DFT results

Within transition-state theory on r2SCAN+rVV10, the reaction Si(nBu)(OH)3 → C4H11O3Si* + H* (by C-H scission; Si(nBu)(OH)3 = butyltrihydroxysilane) on bare (111) face of copper (0.88 nm² cell, gas at 10 Pa) (remark: this method missed its lab check on sticking probabilities; crowded by its periodic images; with estimated vibrations) is found to have a log₁₀ of the Arrhenius prefactor for the surface reaction starting from the adsorbed state, in s⁻¹, at 250 °C of 12.4 and a log k (base 10, k in s⁻¹) for the surface reaction from the adsorbed state at 250 °C of 0.2.
Within transition-state theory on r2SCAN+rVV10, the reaction [C2H2N3]* + HfCl4 → Cl* + [C2H2N3]HfCl3 at a full inhibitor layer of 1,2,4-triazole (bound by triazole + OH* → C2H2N3* + H2O; 3.4 per nm²), less one molecule per cell, on amorphous SiO2 with 4.1 OH per nm² (1.45 nm² cell, gas at 10 Pa) (remark: not checked against measurements; one patch of a glass that a learned potential made; the slab has a lower form; with estimated vibrations) is found to have a log₁₀ of the Arrhenius prefactor for the surface reaction starting from the adsorbed state, in s⁻¹, at 250 °C of 13.1 and a log k (base 10, k in s⁻¹) for the surface reaction from the adsorbed state at 250 °C of -3.1.
Within transition-state theory on r2SCAN+rVV10, the reaction N-H* + Ru(tmm)(CO)3 → N-Ru(CO)3(tmm·H)* (Ru(tmm)(CO)3 = tricarbonyl(trimethylenemethane)ruthenium) at a full inhibitor layer of acetic acid (bound by AcOH + NH2* → C2H3O2* + NH3; 4.3 per nm²), less one molecule per cell, on amorphous Si3N4 with surface densities of 4.3 NH2 and 4.3 NH per nm² (1.16 nm² cell, gas at 10 Pa) (remark: not checked against measurements; from a constrained structure, not a true saddle; its edge-sharing tetrahedra may be unusually reactive; one patch of a glass that a learned potential made; the slab has a lower form; the true top may be higher; with estimated vibrations) is found to have a log₁₀ of the Arrhenius prefactor for the surface reaction starting from the adsorbed state, in s⁻¹, at 250 °C of 13.2 and a log k (base 10, k in s⁻¹) for the surface reaction from the adsorbed state at 250 °C of -0.7.
The reaction Ru(tmm)(CO)3 → Ru(tmm)(CO)3* (between the inhibitors; Ru(tmm)(CO)3 = tricarbonyl(trimethylenemethane)ruthenium) at a full inhibitor layer of bis(dimethylamino)dimethylsilane (bound by SiMe2(NMe2)2 → SiC6H17N2* + ½ H2; 2.0 per nm²) on bare (110) face of molybdenum (1.54 nm² cell, gas at 10 Pa) was studied in transition-state theory on r2SCAN+rVV10 (remark: not checked against measurements; from a constrained structure, not a true saddle; the inhibitors move aside, over an unknown barrier; the top may be a constrained point on the way into the layer; with estimated vibrations), where its log₁₀ of the Arrhenius prefactor for the surface reaction starting from the adsorbed state, in s⁻¹, at 250 °C equals 11.0 and its log k (base 10, k in s⁻¹) for the surface reaction from the adsorbed state at 250 °C equals 10.7.
The reaction HfCp(OMe)3 → Hf(C5H5)(OMe)2* + OMe* (HfCp(OMe)3 = (cyclopentadienyl)trimethoxohafnium) on bare (0001) face of ruthenium (1.01 nm² cell, gas at 10 Pa) was studied in transition-state theory on r2SCAN+rVV10 (remark: this method missed its lab check on sticking probabilities; with estimated vibrations), where its log₁₀ of the Arrhenius prefactor for the surface reaction starting from the adsorbed state, in s⁻¹, at 250 °C equals 13.6 and its log k (base 10, k in s⁻¹) for the surface reaction from the adsorbed state at 250 °C equals 8.4.
The reaction HfCp2Cl2 → C10H9Cl2Hf* + H* (by C-H scission, with the H going to the surface's N; HfCp2Cl2 = dichlorobis(cyclopentadienyl)hafnium) on bare TiN(100) (1.16 nm² cell, gas at 10 Pa) was studied in transition-state theory on r2SCAN+rVV10 (remark: this method missed its lab check on sticking probabilities; with estimated vibrations), where its log₁₀ of the Arrhenius prefactor for the surface reaction starting from the adsorbed state, in s⁻¹, at 250 °C equals 12.3 and its log k (base 10, k in s⁻¹) for the surface reaction from the adsorbed state at 250 °C equals 4.7.
The reaction ZrCl4 → ZrCl3* + Cl* on a-HfO2 with a surface OH coverage of 6.7 per nm² (1.19 nm² cell, gas at 10 Pa) was studied in transition-state theory on r2SCAN+rVV10 (remark: this method missed its lab check on sticking probabilities; includes a surface proton's move; one patch of a glass that a learned potential made), where its log₁₀ of the Arrhenius prefactor for the surface reaction starting from the adsorbed state, in s⁻¹, at 250 °C equals 13.4 and its log k (base 10, k in s⁻¹) for the surface reaction from the adsorbed state at 250 °C equals 4.6.
The reaction Hf(MeCp)2Me(OMe) → Hf(MeCp)2(OMe)* + Me* (Hf(MeCp)2Me(OMe) = methoxo(methyl)bis(methylcyclopentadienyl)hafnium) at a full inhibitor layer of 3-hexyne (bound by hexyne → C6H9* + ½ H2; 3.4 per nm²), less one molecule per cell, on bare (110) face of tungsten (1.48 nm² cell, gas at 10 Pa) was studied in transition-state theory on r2SCAN+rVV10 (remark: not checked against measurements; from a constrained structure, not a true saddle; with estimated vibrations), where its log₁₀ of the Arrhenius prefactor for the surface reaction starting from the adsorbed state, in s⁻¹, at 250 °C equals 9.7 and its log k (base 10, k in s⁻¹) for the surface reaction from the adsorbed state at 250 °C equals -9.8.
The reaction [C2H3O2]* + Ru(tmm)(CO)3 → [C2H3O2]Ru(tmm)(CO)2* + CO (Ru(tmm)(CO)3 = tricarbonyl(trimethylenemethane)ruthenium) at a full inhibitor layer of acetic acid (bound by AcOH → C2H3O2* + ½ H2; 6.8 per nm²), less one molecule per cell, on bare (0001) face of cobalt (1.47 nm² cell, gas at 10 Pa) was studied in transition-state theory on r2SCAN+rVV10 (remark: not checked against measurements; an upper limit; from a constrained structure, not a true saddle; the true top may be higher; with estimated vibrations), where its log₁₀ of the Arrhenius prefactor for the surface reaction starting from the adsorbed state, in s⁻¹, at 250 °C equals 12.2 and its log k (base 10, k in s⁻¹) for the surface reaction from the adsorbed state at 250 °C equals -4.9.
The reaction [C3H7O]* + MoO2Cl2 → Cl* + [C3H7O]MoO2Cl at a full inhibitor layer of isopropanol (bound by iPrOH + OH* → C3H7O* + H2O; 3.6 per nm²) on amorphous Al2O3 with 7.2 OH per nm² (1.11 nm² cell, gas at 10 Pa) was studied in transition-state theory on r2SCAN+rVV10 (remark: not checked against measurements; from a constrained structure, not a true saddle; one patch of a glass that a learned potential made; the constraint may raise the top; the slab has a lower form; the true top may be higher; with estimated vibrations), where its log₁₀ of the Arrhenius prefactor for the surface reaction starting from the adsorbed state, in s⁻¹, at 400 °C equals 13.2 and its log k (base 10, k in s⁻¹) for the surface reaction from the adsorbed state at 400 °C equals 9.0.
Within transition-state theory on r2SCAN+rVV10, the reaction O-[C6H11]* + Ru(EtCp)2 → O-Ru(EtCp)* + [C6H11]EtCp (Ru(EtCp)2 = bis(ethylcyclopentadienyl)ruthenium) at a full inhibitor layer of 3-hexyne (bound by hexyne + H* → C6H11*; 2.7 per nm²), less one molecule per cell, on a-TiO2 with a surface OH coverage of 4.1 per nm² (1.46 nm² cell, gas at 10 Pa) (remark: not checked against measurements; an unconfirmed saddle; one patch of a glass that a learned potential made; with estimated vibrations) is found to have a log₁₀ of the Arrhenius prefactor for the surface reaction starting from the adsorbed state, in s⁻¹, at 250 °C of 12.7 and a log k (base 10, k in s⁻¹) for the surface reaction from the adsorbed state at 250 °C of -9.3.